First-principles data

crystal & symmetry & case & method & remark & result \\
\hline
TaRh & P4/nmm, no. 129 & - & PET-OMat-S (machine-learned potential) & - & C44 81.36 GPa; Poisson's ratio from the Hill-averaged bulk and shear moduli 0.373 \\
Na2InBiBr6 & R3, no. 146 & - & MACE-MPA-0 (machine-learned potential) & - & C44 5.75 GPa; Poisson's ratio from the Hill-averaged bulk and shear moduli 0.351; isotropic aggregate VP 2.331 km s⁻¹; transverse acoustic velocity vT in polycrystalline form 1.117 km s⁻¹; elastic-constant Debye temperature TD 113.4 K \\
YTi2Co2 & I4/mmm, no. 139 & - & MACE-MPA-0 (machine-learned potential) & - & C44 49.49 GPa; Poisson's ratio from the Hill-averaged bulk and shear moduli 0.325; isotropic aggregate VP 5.623 km s⁻¹; transverse acoustic velocity vT in polycrystalline form 2.867 km s⁻¹; elastic-constant Debye temperature TD 370.4 K \\
Zn3SeTe2 & I-4m2, no. 119 & - & PET-MAD-S 1.6 (machine-learned potential) & - & C44 35.59 GPa; Poisson's ratio from the Hill-averaged bulk and shear moduli 0.276; isotropic aggregate VP 3.932 km s⁻¹; transverse acoustic velocity vT in polycrystalline form 2.186 km s⁻¹; elastic-constant Debye temperature TD 243.1 K \\
Cr2Ir3Cu & P4/mmm, no. 123 & - & SevenNet-0 (machine-learned potential) & - & C44 92.16 GPa; Poisson's ratio from the Hill-averaged bulk and shear moduli 0.388; isotropic aggregate VP 4.484 km s⁻¹; transverse acoustic velocity vT in polycrystalline form 1.921 km s⁻¹; elastic-constant Debye temperature TD 272.1 K \\
NbOF2 & P4/mmm, no. 123 & - & MACE-MPA-0 (machine-learned potential) & - & C44 25.13 GPa; Poisson's ratio from the Hill-averaged bulk and shear moduli 0.307; isotropic aggregate VP 7.155 km s⁻¹; transverse acoustic velocity vT in polycrystalline form 3.775 km s⁻¹; elastic-constant Debye temperature TD 486.0 K \\
ordered Sc0.8Ga0.2N & I-4m2, no. 119 & keeping the In4GaN5 lattice & PET-OMAD-S+D3(BJ) (machine-learned potential) & - & C44 66.68 GPa; Poisson's ratio from the Hill-averaged bulk and shear moduli 0.297; isotropic aggregate VP 7.027 km s⁻¹; transverse acoustic velocity vT in polycrystalline form 3.776 km s⁻¹; elastic-constant Debye temperature TD 516.5 K \\
FeCu & P4/mmm & - & MACE-MPA-0 (machine-learned potential) & - & C44 97.54 GPa; Poisson's ratio from the Hill-averaged bulk and shear moduli 0.339; isotropic aggregate VP 5.162 km s⁻¹; transverse acoustic velocity vT in polycrystalline form 2.550 km s⁻¹; elastic-constant Debye temperature TD 372.6 K \\
SrCaNb2O6 & P4/mmm & - & MACE-MPA-0 (machine-learned potential) & - & C44 41.42 GPa; Poisson's ratio from the Hill-averaged bulk and shear moduli 0.333; isotropic aggregate VP 7.314 km s⁻¹; transverse acoustic velocity vT in polycrystalline form 3.660 km s⁻¹; elastic-constant Debye temperature TD 515.0 K \\
FeCoPt2Ni4 & P-4m2 & - & PET-OMat-S (machine-learned potential) & - & C44 119.7 GPa; Poisson's ratio from the Hill-averaged bulk and shear moduli 0.180; isotropic aggregate VP 4.348 km s⁻¹; transverse acoustic velocity vT in polycrystalline form 2.715 km s⁻¹; elastic-constant Debye temperature TD 387.0 K \\
Lu3Co2Zn & P4/mmm & - & HSE06 & doubtful & C44 56.24 GPa; Poisson's ratio from the Hill-averaged bulk and shear moduli 0.206; isotropic aggregate VP 3.724 km s⁻¹; transverse acoustic velocity vT in polycrystalline form 2.267 km s⁻¹; elastic-constant Debye temperature TD 274.7 K \\
BaHOBr & P63mc, no. 186 & - & MACE-MPA-0 (machine-learned potential) & - & C44 4.13 GPa; Poisson's ratio from the Hill-averaged bulk and shear moduli 0.370; isotropic aggregate VP 3.185 km s⁻¹; transverse acoustic velocity vT in polycrystalline form 1.447 km s⁻¹; elastic-constant Debye temperature TD 167.1 K \\
CeCu2P2 & I4/mmm, no. 139 & - & PET-OMat-S (machine-learned potential) & - & C44 38.23 GPa; Poisson's ratio from the Hill-averaged bulk and shear moduli 0.314; isotropic aggregate VP 4.798 km s⁻¹; transverse acoustic velocity vT in polycrystalline form 2.500 km s⁻¹; elastic-constant Debye temperature TD 330.2 K \\
AgNaAl2Te4 & I-4, no. 82 & - & PET-OMat-S (machine-learned potential) & - & C44 13.41 GPa; Poisson's ratio from the Hill-averaged bulk and shear moduli 0.379; isotropic aggregate VP 3.189 km s⁻¹; transverse acoustic velocity vT in polycrystalline form 1.409 km s⁻¹; elastic-constant Debye temperature TD 147.3 K \\
SrNiAgSi & R3m, no. 160 & - & SevenNet-l3i5 (machine-learned potential) & - & C44 23.88 GPa; Poisson's ratio from the Hill-averaged bulk and shear moduli 0.306; isotropic aggregate VP 4.249 km s⁻¹; transverse acoustic velocity vT in polycrystalline form 2.248 km s⁻¹; elastic-constant Debye temperature TD 271.7 K \\
Sc4AuHgC2 & P-6m2, no. 187 & - & PET-OMAD-S (machine-learned potential) & - & C44 28.45 GPa; Poisson's ratio from the Hill-averaged bulk and shear moduli 0.320; isotropic aggregate VP 4.336 km s⁻¹; transverse acoustic velocity vT in polycrystalline form 2.232 km s⁻¹; elastic-constant Debye temperature TD 290.5 K \\
Cd3Zn3S2Se4 & P3m1, no. 156 & - & PET-MAD-S 1.6 (machine-learned potential) & - & C44 17.14 GPa; Poisson's ratio from the Hill-averaged bulk and shear moduli 0.339; isotropic aggregate VP 4.077 km s⁻¹; transverse acoustic velocity vT in polycrystalline form 2.013 km s⁻¹; elastic-constant Debye temperature TD 231.3 K \\
ScHf3C2Se2 & P3m1, no. 156 & - & MACE-MPA-0 (machine-learned potential) & - & C44 99.92 GPa; Poisson's ratio from the Hill-averaged bulk and shear moduli 0.240; isotropic aggregate VP 5.414 km s⁻¹; transverse acoustic velocity vT in polycrystalline form 3.166 km s⁻¹; elastic-constant Debye temperature TD 414.5 K \\
YCuF6 & R-3 & - & r²SCAN & - & C44 45.43 GPa; max. atomic spin moment ms 1.194 μB; isotropic aggregate VP 3.768 km s⁻¹; transverse acoustic velocity vT in polycrystalline form 2.457 km s⁻¹; elastic-constant Debye temperature TD 336.6 K \\
ZrMn6GaPb5 & P-6m2, no. 187 & - & SevenNet-0 (machine-learned potential) & not the ground state & C44 23.09 GPa; Poisson's ratio from the Hill-averaged bulk and shear moduli 0.267; isotropic aggregate VP 3.295 km s⁻¹; transverse acoustic velocity vT in polycrystalline form 1.857 km s⁻¹; elastic-constant Debye temperature TD 231.3 K \\
ordered In0.8Ga0.2Sb & I-4, no. 82 & - & LDA & - & C44 31.57 GPa; Poisson's ratio from the Hill-averaged bulk and shear moduli 0.283; Vickers hardness HV from an empirical formula 3.680 GPa; isotropic aggregate VP 3.723 km s⁻¹; transverse acoustic velocity vT in polycrystalline form 2.047 km s⁻¹; elastic-constant Debye temperature TD 212.9 K \\
HgAlSbSe & R3m, no. 160 & - & vdW-DF-cx & - & C44 18.94 GPa; Poisson's ratio from the Hill-averaged bulk and shear moduli 0.326; isotropic aggregate VP 3.625 km s⁻¹; transverse acoustic velocity vT in polycrystalline form 1.843 km s⁻¹; elastic-constant Debye temperature TD 198.9 K \\
ZnCd3TeSe3 & R3m & - & MACE-MPA-0 (machine-learned potential) & - & C44 13.32 GPa; Poisson's ratio from the Hill-averaged bulk and shear moduli 0.336; isotropic aggregate VP 3.416 km s⁻¹; transverse acoustic velocity vT in polycrystalline form 1.696 km s⁻¹; elastic-constant Debye temperature TD 182.5 K \\
ZrHgS2 & R-3m & - & PET-OMAD-S (machine-learned potential) & - & C44 4.60 GPa; Poisson's ratio from the Hill-averaged bulk and shear moduli 0.247 \\